First-principles data

| crystal | symmetry | system | theory | thermopower at 600 K for electron doping of 10²⁰ cm⁻³ in the DOS scattering model [μV/K] | S (p = 10²⁰ cm⁻³, T = 600 K, τ⁻¹ ∝ DOS) [μV/K] |
|---|---|---|---|---|---|
| NaCdSb | Pnma, #62 | temperature: 600, doping: 20 | scattering in proportion to the density of states in r²SCAN with spin-orbit coupling | -40 | 101 |
| LiBeP | P4/nmm, #129 | temperature: 600, doping: 20 | scattering in proportion to the density of states in r²SCAN with spin-orbit coupling | -64 | 219 |